Relaxed structures from a DFT study of these cases:
- a Ga dangling bond (backed by three N) with added SH near the interface of Si3N4 on the polar faces of GaN
- a Ga dangling bond (backed by three N) near the interface of Si3N4 on the polar faces of GaN

They can include metastable forms and reference structures, such as a clean host or a free molecule. Learned potentials proposed many of the starting structures, and made any amorphous part.

A periodic cell (Ga75H21N146SSi50, charge +1, net moment 1 μB), relaxed in HSE06:
293
Lattice="11.4786 0 0 -0.4415 11.4701 0 -0.2932 -0.2245 23.9293" pbc="T T T"
H 7.23 10.31 0.024
N 10.161 1.238 0.449
N 0.031 6.637 0.538
N 9.184 4.41 0.686
N 6.995 1.974 0.811
N 3.841 2.722 0.842
N 0.762 3.573 0.837
N 6.135 4.991 0.766
N 2.168 8.866 0.83
N 10.54 9.643 0.783
N 4.305 11.098 0.779
N 1.687 0.441 0.854
N 3.058 5.784 0.874
N 8.307 7.364 0.926
N 5.267 8.087 0.893
N 7.416 10.41 1.009
Ga 8.739 2.508 1.254
Ga 10.135 7.849 1.347
Ga 9.231 10.976 1.313
Ga 6.532 0.28 1.45
Ga 0.405 1.687 1.361
Ga 5.694 3.181 1.409
Ga 10.951 4.883 1.414
Ga 4.753 6.272 1.412
Ga 1.783 7.038 1.359
Ga 0.842 10.19 1.386
Ga 3.375 0.909 1.454
Ga 2.584 4.094 1.464
Ga 7.849 5.571 1.458
Ga 3.919 9.344 1.489
Ga 7 8.621 1.558
N 0.355 1.751 3.335
N 8.8 2.516 3.266
N 10.967 4.843 3.333
N 1.691 7.097 3.343
N 10.107 7.853 3.307
N 9.22 10.946 3.29
N 6.535 0.204 3.4
N 3.477 0.957 3.404
N 5.656 3.271 3.367
N 2.571 4.011 3.405
N 7.878 5.558 3.376
N 4.817 6.326 3.38
N 3.912 9.372 3.407
N 0.815 10.131 3.359
N 7.005 8.619 3.46
Ga 7.016 2.006 3.945
Ga 1.682 0.459 3.974
Ga 10.089 1.244 3.98
Ga 3.903 2.744 4.019
Ga 0.801 3.521 3.985
Ga 9.213 4.277 3.977
Ga 6.105 5.042 4.012
Ga 3.026 5.818 3.969
Ga -0.051 6.61 4.01
Ga 8.354 7.343 4.011
Ga 5.233 8.09 4.049
Ga 2.123 8.867 4.007
Ga 10.529 9.653 3.964
Ga 7.459 10.433 3.997
Ga 4.346 11.164 4.047
N 10.088 1.231 5.943
N 7.013 1.997 5.916
N 0.806 3.525 5.939
N 9.216 4.285 5.93
N 3.024 5.819 5.936
N 10.524 9.652 5.923
N 7.459 10.419 5.949
N 1.687 0.466 5.952
N 3.905 2.756 5.973
N 6.119 5.046 5.953
N -0.065 6.591 5.958
N 8.345 7.352 5.953
N 5.232 8.1 5.984
N 2.132 8.877 5.954
N 4.347 11.166 5.994
Ga 6.571 0.219 6.572
Ga 3.449 0.975 6.595
Ga 0.372 1.747 6.59
Ga 8.765 2.503 6.575
Ga 5.685 3.256 6.565
Ga 2.572 4.041 6.571
Ga 10.979 4.8 6.583
Ga 7.887 5.563 6.556
Ga 4.785 6.307 6.59
Ga 1.713 7.092 6.584
Ga 10.103 7.885 6.591
Ga 7.007 8.632 6.566
Ga 3.896 9.37 6.586
Ga 0.806 10.149 6.584
Ga 9.218 10.919 6.596
N 6.567 0.207 8.534
N 8.759 2.508 8.531
N 5.689 3.254 8.517
N 2.569 4.043 8.532
N 10.993 4.801 8.54
N 7.885 5.576 8.497
N 4.788 6.294 8.543
N 1.718 7.095 8.532
N 10.108 7.909 8.544
N 6.999 8.635 8.514
N 3.893 9.351 8.528
N 3.452 0.978 8.567
N 0.374 1.75 8.561
N 0.809 10.136 8.552
N 9.219 10.918 8.56
Ga 3.914 2.799 9.133
Ga 9.207 4.31 9.121
Ga 6.136 5.031 9.146
Ga -0.054 6.61 9.132
Ga 8.336 7.363 9.114
Ga 5.24 8.086 9.127
Ga 4.35 11.13 9.1
Ga 1.669 0.44 9.176
Ga 10.082 1.238 9.179
Ga 6.998 1.987 9.175
Ga 0.834 3.526 9.22
Ga 3.013 5.812 9.195
Ga 2.134 8.867 9.198
Ga 7.45 10.404 9.175
Ga 10.542 9.681 9.262
N 8.346 7.386 11.033
N 4.313 11.08 11.043
N 1.677 0.414 11.143
N 10.065 1.252 11.126
N 3.92 2.814 11.091
N 9.203 4.347 11.05
N 6.149 5.001 11.102
N -0.057 6.644 11.057
N 5.25 8.054 11.071
N 7.434 10.401 11.148
N 6.995 1.966 11.153
N 0.839 3.535 11.232
N 3.006 5.811 11.158
N 2.147 8.845 11.169
N 10.548 9.745 11.305
Ga 3.476 0.976 11.455
Ga 10.964 4.876 11.645
Ga 6.486 0.159 11.716
Ga 8.78 2.572 11.695
Ga 7.88 5.634 11.71
Ga 4.806 6.263 11.701
Ga 10.088 7.901 11.73
Ga 7.003 8.596 11.702
Ga 3.935 9.284 11.724
Ga 0.359 1.712 11.815
Ga 5.688 3.237 11.762
Ga 1.672 7.066 11.816
Ga 2.614 4.056 11.906
Ga 9.127 11.01 11.855
Ga 0.911 10.114 11.951
H 0.28 1.477 13.364
N 6.118 -0.047 13.551
N 8.961 2.952 13.551
N 10.795 5.211 13.582
N 8.082 5.779 13.63
N 5.001 6.119 13.606
N 9.992 7.825 13.631
N 6.983 8.286 13.596
S 3.451 1.243 13.682
N 1.4 7.142 13.747
N 4.053 8.691 13.738
H 3.249 -0.09 13.848
N 2.997 4.221 13.845
N 9.031 0 13.943
N 5.625 3.182 13.879
H -0.025 4.541 13.999
N 1.559 9.836 13.99
H 6.595 3.431 14.094
Si 9.156 4.578 14.074
H 4.287 9.621 14.113
Si 8.397 7.419 14.153
Si 5.494 7.625 14.195
Si -0.226 6.846 14.267
Si 4.606 4.658 14.362
Si 5.569 1.302 14.546
H 0.466 2.652 14.467
Si 2.387 8.346 14.493
H 9.326 10.974 14.487
Si 6.965 11.169 14.634
Si 8.829 1.714 14.711
N 0.545 3.409 15.149
N 7.244 1.368 15.264
Si 2.132 3.973 15.286
Si 0.853 10.575 15.303
N 1.489 0.78 15.622
N 9.204 4.332 15.742
N 10.64 10.63 15.726
N 10.091 1.838 15.923
N 5.694 7.652 15.907
N 8.465 7.854 15.863
N 4.685 0.483 16.008
N 3.274 2.788 16.015
N -0.397 6.792 16.019
N 6.595 10.179 15.955
N 4.72 4.822 16.1
Si 10.604 3.462 16.174
N 2.816 8.044 16.178
Si -0.143 0.786 16.337
Si 3.021 1.132 16.343
H 9.042 5.118 16.356
N 1.942 5.285 16.414
Si 7.039 8.588 16.451
Si 9.796 7.581 16.91
Si 4.386 7.936 16.91
N 1.269 9.989 16.922
Si 4.612 3.374 17.039
Si 5.294 10.864 16.974
H 6.439 2.042 17.072
Si 3.443 5.412 17.203
Si 0.47 5.763 17.17
Si -0.373 10.18 17.345
N 4.251 9.571 17.549
N 11.07 4.21 17.614
Si 2.515 9.154 17.622
N 5.736 2.364 17.745
H 6.814 6.045 17.847
N 2.572 1.348 17.973
N 10.284 8.901 17.968
N -0.143 0.301 18.05
N 9.402 6.423 18.098
N 4.072 6.695 18.106
N 6.872 0.121 18.207
N 3.491 3.991 18.187
N 7.084 8.761 18.166
H 1.85 0.703 18.275
N 0.598 6.75 18.597
H 8.75 2.132 18.684
Si 7.931 5.985 18.805
Si 7.379 10.348 18.903
Si 2.672 2.722 18.976
N 9.657 2.201 19.135
Si 10.064 3.884 19.059
Si 5.93 1.269 19.187
N 8.359 4.419 19.341
N 2.115 8.838 19.349
Si 10.564 6.51 19.39
Si 10.359 0.677 19.464
N 8.979 10.662 19.532
Si 6.503 8.114 19.732
Si 10.106 9.287 19.669
Si 4.279 6.278 19.837
Si 1.602 7.26 19.948
N 4.988 -0.065 19.961
N 1.302 3.028 19.98
N 3.835 2.295 20.124
N 10.934 4.972 20.079
N 5.421 4.891 20.162
N 2.565 5.849 20.261
N 7.498 6.846 20.256
N 9.894 7.763 20.338
N 4.895 7.917 20.281
N 6.639 9.741 20.331
N 6.411 2.477 20.387
Si 7.121 4.044 20.448
N 2.143 0.321 20.513
Si 1.123 4.656 20.624
N -0.019 9.883 20.603
Si 1.725 10.063 20.585
Si 3.778 0.728 20.806
Si 4.91 3.359 20.781
Si 4.788 9.737 20.814
Si 1.133 1.593 21.074
H -0.377 10.692 21.124
N 10.994 0.928 21.161
Si 8.688 7.36 21.484
H 0.164 8.219 21.506
N 0.702 7.354 21.551
N 3.147 9.895 21.671
Si 7.266 10.086 21.928
N 8.372 0.274 22.161
N 7.364 4.308 22.179
N 0.774 4.828 22.327
N 8.197 8.732 22.329
N 4.521 3.637 22.426
N 9.547 6.019 22.365
N 5.533 10.149 22.408
H 7.57 0.813 22.505
N 4.08 0.944 22.477
Si 9.806 1.256 22.525
N 1.68 2.306 22.545
N 10.122 3.031 22.527
H 5.488 6.117 22.556
Si -0.168 6.232 22.651
Si 8.972 4.393 22.845
Si 0.378 3.352 23.049
Si 5.79 4.726 22.951
Si 4.059 10.835 22.963
Si 3.43 2.408 23.055
H 1.933 8.642 23.74
H 10.177 9.401 23.694
H 7.961 7.301 23.848
H 5.014 7.916 23.805

A periodic cell (Ga75H21N146SSi50), relaxed in HSE06:
293
Lattice="11.4786 0 0 -0.4415 11.4701 0 -0.2932 -0.2245 23.9293" pbc="T T T"
H 7.238 10.302 0.02
N 10.163 1.233 0.446
N 0.029 6.632 0.539
N 9.186 4.405 0.686
N 6.997 1.967 0.813
N 3.841 2.715 0.841
N 0.762 3.569 0.837
N 6.136 4.984 0.766
N 2.17 8.858 0.826
N 10.54 9.637 0.779
N 4.306 11.09 0.779
N 1.689 0.434 0.855
N 3.059 5.777 0.875
N 8.308 7.358 0.924
N 5.268 8.079 0.89
N 7.419 10.403 1.006
Ga 8.742 2.502 1.249
Ga 10.136 7.842 1.343
Ga 9.232 10.972 1.308
Ga 6.532 0.272 1.443
Ga 3.379 0.903 1.449
Ga 0.407 1.682 1.355
Ga 5.694 3.175 1.403
Ga 10.952 4.878 1.412
Ga 4.756 6.263 1.407
Ga 1.783 7.03 1.354
Ga 0.843 10.182 1.381
Ga 2.585 4.085 1.46
Ga 7.85 5.564 1.454
Ga 3.92 9.337 1.484
Ga 7.002 8.614 1.552
N 0.358 1.742 3.332
N 8.803 2.507 3.263
N 10.97 4.835 3.331
N 1.694 7.088 3.339
N 10.11 7.845 3.304
N 9.223 10.938 3.287
N 6.539 0.195 3.396
N 3.481 0.947 3.4
N 5.659 3.262 3.364
N 2.574 4.001 3.402
N 7.882 5.55 3.374
N 4.821 6.317 3.375
N 3.916 9.362 3.403
N 0.818 10.122 3.354
N 7.009 8.611 3.455
Ga 7.019 1.996 3.942
Ga 1.687 0.451 3.971
Ga 10.093 1.236 3.978
Ga 3.906 2.735 4.017
Ga 0.805 3.513 3.982
Ga 9.216 4.269 3.975
Ga 6.108 5.032 4.008
Ga 3.029 5.808 3.965
Ga -0.047 6.602 4.007
Ga 8.357 7.334 4.008
Ga 5.236 8.08 4.045
Ga 2.126 8.857 4.003
Ga 10.532 9.645 3.96
Ga 7.462 10.425 3.994
Ga 4.35 11.155 4.044
N 1.694 0.455 5.947
N 10.094 1.221 5.94
N 7.019 1.985 5.913
N 0.812 3.515 5.934
N 9.222 4.274 5.927
N 6.124 5.034 5.948
N 3.029 5.808 5.929
N 8.351 7.341 5.948
N 2.137 8.866 5.946
N 10.529 9.642 5.917
N 7.464 10.409 5.946
N 3.91 2.744 5.97
N -0.059 6.581 5.953
N 5.238 8.089 5.976
N 4.354 11.154 5.989
Ga 6.576 0.208 6.574
Ga 3.457 0.962 6.598
Ga 0.38 1.738 6.589
Ga 8.77 2.493 6.575
Ga 5.69 3.245 6.565
Ga 2.579 4.031 6.573
Ga 10.986 4.79 6.582
Ga 7.891 5.552 6.555
Ga 4.789 6.295 6.587
Ga 1.719 7.081 6.583
Ga 10.109 7.873 6.59
Ga 7.012 8.62 6.563
Ga 3.901 9.358 6.583
Ga 0.812 10.137 6.581
Ga 9.224 10.908 6.594
N 6.575 0.193 8.538
N 8.765 2.497 8.531
N 5.696 3.24 8.514
N 2.578 4.032 8.528
N 11.001 4.79 8.534
N 7.891 5.564 8.492
N 4.795 6.279 8.532
N 1.726 7.083 8.524
N 10.116 7.896 8.538
N 7.006 8.622 8.506
N 3.899 9.334 8.517
N 0.816 10.123 8.541
N 3.465 0.959 8.567
N 0.383 1.74 8.555
N 9.228 10.906 8.556
Ga 3.919 2.786 9.139
Ga 9.217 4.303 9.121
Ga 6.14 5.02 9.149
Ga -0.043 6.599 9.136
Ga 8.343 7.351 9.114
Ga 5.244 8.069 9.129
Ga 4.357 11.101 9.112
Ga 1.676 0.425 9.175
Ga 10.092 1.227 9.176
Ga 7.004 1.978 9.176
Ga 0.844 3.516 9.225
Ga 3.022 5.804 9.202
Ga 2.142 8.854 9.203
Ga 7.461 10.386 9.168
Ga 10.555 9.666 9.263
N 9.215 4.339 11.044
N 8.355 7.374 11.027
N 1.685 0.398 11.128
N 10.075 1.24 11.12
N 3.926 2.798 11.085
N 6.157 4.98 11.096
N -0.049 6.633 11.054
N 5.265 8.029 11.052
N 7.447 10.386 11.146
N 4.337 11.037 11.056
N 7.003 1.953 11.168
N 0.848 3.524 11.227
N 3.016 5.806 11.152
N 2.143 8.836 11.152
N 10.558 9.732 11.298
Ga 3.492 0.948 11.45
Ga 6.504 0.15 11.659
Ga 8.798 2.568 11.691
Ga 10.979 4.868 11.653
Ga 7.882 5.621 11.711
Ga 4.814 6.249 11.729
Ga 10.097 7.887 11.736
Ga 7.003 8.571 11.701
Ga 0.379 1.699 11.811
Ga 5.681 3.23 11.778
Ga 1.683 7.06 11.834
Ga 3.927 9.211 11.791
Ga 9.147 10.992 11.836
Ga 2.622 4.057 11.927
Ga 0.927 10.101 11.971
H 0.282 1.453 13.355
N 8.986 2.957 13.538
N 6.108 -0.088 13.583
S 3.457 1.188 13.64
N 10.818 5.212 13.586
N 8.101 5.775 13.619
N 5.084 6.079 13.61
N 9.982 7.826 13.633
N 6.969 8.296 13.593
H 4.997 10.605 13.627
N 1.389 7.18 13.742
N 4.029 8.627 13.67
N 2.983 4.262 13.82
H 2.785 11.325 13.833
N 9.032 -0.002 13.949
N 5.614 3.159 13.882
H 0.005 4.551 14.013
N 1.552 9.859 13.963
H 6.58 3.416 14.1
Si 9.179 4.585 14.069
Si 8.38 7.42 14.148
Si 5.426 7.659 14.168
Si -0.216 6.862 14.269
Si 4.588 4.662 14.376
Si 2.464 8.377 14.437
H 0.479 2.635 14.477
H 9.342 10.972 14.482
Si 5.503 1.354 14.613
Si 8.847 1.726 14.694
Si 7.004 11.167 14.692
N 7.236 1.369 15.188
N 0.567 3.392 15.155
Si 2.191 3.909 15.294
Si 0.859 10.581 15.292
N 1.49 0.784 15.623
N 9.217 4.324 15.733
N 10.639 10.635 15.712
N 10.089 1.836 15.919
N 3.35 2.75 15.945
N 5.678 7.661 15.892
N 8.456 7.846 15.861
N 4.684 0.465 16.016
N -0.401 6.787 16.02
N 6.601 10.179 15.977
N 4.7 4.832 16.115
Si 10.623 3.458 16.168
N 2.814 8.053 16.162
Si -0.133 0.789 16.333
Si 3.006 1.178 16.37
H 9.05 5.106 16.35
N 1.944 5.256 16.414
Si 7.024 8.568 16.448
Si 9.791 7.573 16.903
Si 4.374 7.935 16.897
N 1.26 9.988 16.914
Si 4.537 3.359 17.035
Si 5.272 10.853 16.982
H 6.403 2.058 17.092
Si 3.436 5.404 17.219
Si 0.485 5.753 17.157
Si -0.382 10.179 17.329
N 11.064 4.207 17.616
Si 2.507 9.145 17.601
N 4.245 9.566 17.566
N 5.7 2.373 17.76
H 6.802 6.043 17.852
N -0.165 0.295 18.041
N 2.574 1.357 18
N 10.276 8.9 17.959
N 9.393 6.42 18.095
N 4.056 6.708 18.11
N 6.863 0.122 18.206
N 7.077 8.756 18.166
N 3.5 4.029 18.251
H 2.004 0.635 18.41
N 0.596 6.744 18.594
H 8.734 2.137 18.707
Si 7.924 5.983 18.804
Si 7.37 10.346 18.898
Si 2.671 2.75 18.978
N 9.649 2.201 19.141
Si 10.061 3.883 19.056
Si 5.917 1.276 19.18
N 8.352 4.418 19.346
N 2.104 8.84 19.345
Si 10.561 6.508 19.378
Si 10.353 0.674 19.453
N 8.97 10.659 19.533
Si 6.493 8.111 19.728
Si 10.101 9.286 19.659
Si 4.267 6.273 19.828
Si 1.596 7.264 19.945
N 4.98 -0.062 19.966
N 1.289 3.033 19.989
N 10.925 4.975 20.082
N 3.804 2.303 20.16
N 5.427 4.902 20.194
N 2.556 5.861 20.282
N 7.494 6.849 20.257
N 9.892 7.761 20.33
N 4.89 7.915 20.287
N 6.631 9.74 20.327
N 6.398 2.478 20.392
Si 7.109 4.047 20.449
N 2.136 0.312 20.53
Si 1.118 4.661 20.623
N -0.029 9.881 20.602
Si 1.717 10.056 20.585
Si 3.77 0.732 20.811
Si 4.898 3.365 20.779
Si 4.781 9.733 20.809
Si 1.13 1.597 21.069
H -0.385 10.694 21.117
N 10.99 0.927 21.158
Si 8.686 7.362 21.476
H 0.146 8.22 21.508
N 0.691 7.36 21.558
N 3.142 9.883 21.675
Si 7.261 10.085 21.92
N 8.369 0.273 22.16
N 7.365 4.303 22.183
N 0.768 4.83 22.33
N 8.196 8.733 22.328
N 4.521 3.635 22.434
N 9.541 6.021 22.368
N 5.531 10.144 22.408
H 7.565 0.816 22.492
N 4.075 0.936 22.486
Si 9.805 1.253 22.514
N 1.676 2.302 22.55
N 10.121 3.029 22.529
H 5.494 6.121 22.571
Si -0.173 6.234 22.646
Si 8.971 4.392 22.841
Si 5.79 4.724 22.946
Si 3.428 2.405 23.05
Si 0.377 3.351 23.046
Si 4.055 10.826 22.959
H 1.934 8.634 23.735
H 10.176 9.394 23.691
H 7.964 7.292 23.844
H 5.015 7.909 23.802

A periodic cell (Ga75H21N146SSi50), relaxed in HSE06:
293
Lattice="11.4786 0 0 -0.4415 11.4701 0 -0.2932 -0.2245 23.9293" pbc="T T T"
H 7.233 10.306 0.019
N 10.161 1.234 0.446
N 0.028 6.632 0.54
N 9.185 4.406 0.685
N 6.996 1.968 0.814
N 3.84 2.716 0.84
N 0.761 3.569 0.837
N 6.136 4.986 0.764
N 2.168 8.859 0.827
N 10.539 9.637 0.78
N 4.305 11.09 0.78
N 1.687 0.435 0.856
N 3.057 5.779 0.876
N 8.307 7.359 0.923
N 5.266 8.081 0.889
N 7.417 10.404 1.005
Ga 8.741 2.504 1.249
Ga 10.135 7.843 1.344
Ga 9.231 10.973 1.308
Ga 6.531 0.273 1.444
Ga 3.377 0.904 1.447
Ga 0.404 1.683 1.355
Ga 5.692 3.178 1.401
Ga 10.951 4.879 1.411
Ga 4.755 6.264 1.406
Ga 1.781 7.032 1.355
Ga 0.841 10.183 1.381
Ga 2.583 4.086 1.459
Ga 7.849 5.565 1.453
Ga 3.918 9.338 1.485
Ga 7 8.616 1.551
N 0.355 1.745 3.331
N 8.801 2.51 3.262
N 10.967 4.838 3.331
N 1.69 7.091 3.34
N 10.107 7.848 3.305
N 9.221 10.94 3.286
N 6.536 0.197 3.396
N 3.478 0.95 3.398
N 5.656 3.266 3.361
N 2.571 4.005 3.4
N 7.879 5.553 3.373
N 4.818 6.32 3.375
N 3.912 9.364 3.404
N 0.815 10.124 3.354
N 7.006 8.613 3.454
Ga 7.017 2 3.939
Ga 1.683 0.453 3.969
Ga 10.09 1.239 3.978
Ga 3.904 2.738 4.013
Ga 0.801 3.516 3.981
Ga 9.213 4.272 3.975
Ga 6.106 5.035 4.007
Ga 3.026 5.812 3.964
Ga -0.051 6.604 4.008
Ga 8.354 7.337 4.009
Ga 5.234 8.083 4.045
Ga 2.123 8.86 4.003
Ga 10.529 9.648 3.962
Ga 7.46 10.427 3.994
Ga 4.347 11.158 4.042
N 1.688 0.459 5.945
N 10.089 1.224 5.939
N 7.015 1.991 5.908
N 0.807 3.519 5.933
N 9.217 4.278 5.926
N 6.121 5.04 5.947
N 3.026 5.813 5.93
N 8.346 7.346 5.95
N 2.133 8.871 5.948
N 10.524 9.646 5.919
N 7.461 10.412 5.944
N 3.906 2.75 5.965
N -0.064 6.586 5.955
N 5.234 8.093 5.978
N 4.349 11.158 5.987
Ga 6.574 0.213 6.569
Ga 3.451 0.969 6.591
Ga 0.373 1.741 6.588
Ga 8.765 2.497 6.574
Ga 5.687 3.25 6.562
Ga 2.574 4.035 6.569
Ga 10.98 4.793 6.582
Ga 7.888 5.556 6.556
Ga 4.787 6.3 6.588
Ga 1.714 7.085 6.583
Ga 10.104 7.878 6.592
Ga 7.008 8.626 6.567
Ga 3.897 9.363 6.582
Ga 0.807 10.142 6.583
Ga 9.219 10.913 6.596
N 6.572 0.201 8.526
N 8.761 2.502 8.528
N 5.691 3.247 8.508
N 2.57 4.037 8.523
N 10.995 4.795 8.535
N 7.887 5.569 8.494
N 4.791 6.287 8.536
N 1.719 7.089 8.527
N 10.11 7.903 8.543
N 7.001 8.63 8.512
N 3.894 9.341 8.518
N 0.81 10.127 8.546
N 3.455 0.97 8.555
N 0.375 1.744 8.554
N 9.22 10.911 8.558
Ga 3.915 2.793 9.133
Ga 9.209 4.303 9.124
Ga 6.137 5.023 9.149
Ga -0.051 6.603 9.134
Ga 8.337 7.356 9.117
Ga 5.241 8.078 9.129
Ga 4.355 11.121 9.092
Ga 1.672 0.432 9.173
Ga 10.084 1.232 9.181
Ga 6.998 1.982 9.179
Ga 0.838 3.519 9.222
Ga 3.016 5.806 9.194
Ga 2.136 8.861 9.2
Ga 7.452 10.399 9.181
Ga 10.544 9.676 9.269
N 9.207 4.34 11.049
N 8.349 7.379 11.032
N 4.325 11.064 11.022
N 1.679 0.403 11.127
N 10.066 1.245 11.123
N 6.995 1.961 11.149
N 3.921 2.809 11.076
N 6.151 4.992 11.099
N 3.009 5.808 11.145
N -0.054 6.636 11.056
N 5.253 8.044 11.068
N 7.436 10.395 11.149
N 0.841 3.525 11.224
N 2.149 8.84 11.167
N 10.549 9.739 11.307
Ga 3.487 0.962 11.449
Ga 6.483 0.155 11.722
Ga 8.78 2.564 11.698
Ga 10.971 4.865 11.651
Ga 7.88 5.625 11.714
Ga 4.806 6.251 11.709
Ga 10.092 7.893 11.734
Ga 7.004 8.588 11.705
Ga 3.941 9.278 11.726
Ga 0.368 1.701 11.812
Ga 5.68 3.229 11.777
Ga 1.678 7.058 11.817
Ga 2.615 4.054 11.921
Ga 9.126 11.007 11.868
Ga 0.916 10.11 11.96
H 0.278 1.451 13.356
N 6.107 -0.046 13.55
N 8.967 2.946 13.549
S 3.435 1.218 13.633
N 10.812 5.197 13.586
N 8.095 5.769 13.627
N 5.01 6.107 13.606
N 9.996 7.813 13.631
N 6.985 8.271 13.594
N 1.399 7.149 13.74
N 4.056 8.688 13.735
H 3.234 -0.109 13.814
N 2.97 4.258 13.816
N 9.024 -0.002 13.944
N 5.609 3.177 13.859
H -0.005 4.53 14.012
N 1.556 9.835 13.989
H 6.575 3.425 14.09
Si 9.168 4.569 14.075
H 4.292 9.617 14.113
Si 8.4 7.41 14.154
Si 5.494 7.611 14.196
Si -0.218 6.836 14.27
Si 4.575 4.648 14.369
H 0.475 2.626 14.482
Si 2.387 8.347 14.492
H 9.317 10.975 14.494
Si 5.524 1.302 14.554
Si 6.951 11.181 14.636
Si 8.821 1.716 14.719
N 0.562 3.388 15.155
N 7.231 1.373 15.26
Si 2.185 3.902 15.293
Si 0.863 10.583 15.308
N 1.49 0.782 15.627
N 9.219 4.324 15.739
N 10.645 10.627 15.722
N 10.088 1.83 15.926
N 3.341 2.751 15.945
N 5.694 7.65 15.907
N 8.466 7.849 15.862
N 4.669 0.449 16.002
N -0.393 6.783 16.02
N 6.594 10.177 15.951
N 4.7 4.828 16.106
Si 10.621 3.45 16.172
N 2.816 8.046 16.174
Si -0.135 0.785 16.337
Si 3.016 1.174 16.365
H 9.054 5.105 16.357
N 1.945 5.253 16.413
Si 7.039 8.588 16.446
Si 9.799 7.573 16.907
Si 4.383 7.924 16.911
N 1.268 9.984 16.927
Si 4.542 3.348 17.025
Si 5.279 10.856 16.962
H 6.391 2.034 17.065
Si 3.438 5.392 17.218
Si 0.487 5.744 17.163
Si -0.376 10.178 17.339
N 11.066 4.202 17.618
Si 2.516 9.149 17.621
N 4.253 9.557 17.56
N 5.7 2.358 17.747
H 6.807 6.042 17.85
N -0.161 0.292 18.047
N 2.58 1.352 17.998
N 10.283 8.895 17.964
N 9.398 6.418 18.095
N 4.059 6.697 18.11
N 6.864 0.114 18.202
N 3.508 4.022 18.248
N 7.085 8.758 18.163
H 2.012 0.628 18.409
N 0.601 6.74 18.596
H 8.751 2.129 18.67
Si 7.928 5.981 18.804
Si 7.373 10.347 18.897
Si 2.674 2.744 18.974
N 9.648 2.197 19.142
Si 10.062 3.879 19.059
Si 5.921 1.272 19.169
N 8.355 4.417 19.346
Si 10.564 6.505 19.381
N 2.11 8.836 19.354
Si 10.355 0.672 19.456
N 8.973 10.656 19.536
Si 6.497 8.111 19.726
Si 10.103 9.283 19.664
Si 4.272 6.267 19.831
Si 1.6 7.258 19.949
N 4.981 -0.065 19.964
N 1.29 3.029 19.986
N 10.927 4.972 20.083
N 3.801 2.302 20.164
N 5.431 4.899 20.193
N 2.56 5.856 20.284
N 7.497 6.848 20.255
N 9.895 7.758 20.333
N 4.893 7.913 20.282
N 6.634 9.739 20.327
N 6.397 2.475 20.384
Si 7.111 4.041 20.445
N 2.138 0.309 20.532
Si 1.12 4.656 20.623
N -0.026 9.878 20.607
Si 1.72 10.054 20.593
Si 3.774 0.731 20.81
Si 4.9 3.362 20.776
Si 4.784 9.733 20.808
Si 1.132 1.596 21.068
H -0.382 10.693 21.12
N 10.991 0.926 21.159
Si 8.687 7.359 21.476
H 0.151 8.218 21.51
N 0.695 7.357 21.56
N 3.146 9.88 21.68
Si 7.264 10.083 21.92
N 8.37 0.271 22.161
N 7.367 4.299 22.181
N 0.769 4.828 22.33
N 8.199 8.731 22.328
N 4.524 3.634 22.431
N 9.542 6.018 22.368
N 5.534 10.142 22.408
H 7.567 0.813 22.493
N 4.077 0.934 22.486
Si 9.806 1.252 22.514
N 1.677 2.301 22.549
N 10.121 3.027 22.529
H 5.496 6.12 22.568
Si -0.172 6.231 22.647
Si 8.971 4.39 22.841
Si 5.792 4.723 22.943
Si 3.43 2.404 23.048
Si 0.377 3.349 23.046
Si 4.057 10.825 22.96
H 1.933 8.636 23.736
H 10.174 9.394 23.691
H 7.964 7.294 23.844
H 5.013 7.911 23.801
